Computed values

Task: estimate the DFT (r2SCAN) result for an O atom (neighbours Ga at 1.96 Å (which has 4 O), In at 2.09 Å (5 O), In at 2.17 Å (5 O), Zn at 2.25 Å (5 O); 1.8 Å from the defect) at an O vacancy (charge +2; the missing O was bonded to 2 In and 1 Ga; nearest metals In at 2.0 Å, Ga at 2.1 Å, Ga at 2.5 Å, In at 2.7 Å and Ga at 3.3 Å) in amorphous InGaZnO4 (cooled at 3 K/ps) (remark: such values missed their lab check; a learned potential made the glass).
Answer: quadrupole coupling C_Q of ¹⁷O -2.91 MHz and field-gradient asymmetry η 0.36